First-principles data

GGA-PBEsol run on wurtzite indium arsenide (space group P63mc) (remark: doubtful) finished: elastic constant C44 = 20.85 GPa, Poisson's ratio (Hill average) = 0.309, Vickers hardness (empirical estimate) = 3.694 GPa, longitudinal speed of sound in a polycrystal = 3.984 km/s, transverse speed of sound in a polycrystal = 2.092 km/s, elastic Debye temperature = 228.9 K; vs lab value: InAs (F-43m): Poisson's ratio 0.3, longitudinal speed of sound 4.28 km/s, transverse speed of sound 2.35 km/s, Debye temperature 249 K (bulk value); InAs (zincblende, F-43m): Knoop hardness 374 kgf/mm² (25 g load)
rev-vdW-DF2 run on YScN2 (space group R-3m) (remark: doubtful: it includes the strain energy of another functional's geometry) finished: energy relative to the Cm order = -7.527 meV/atom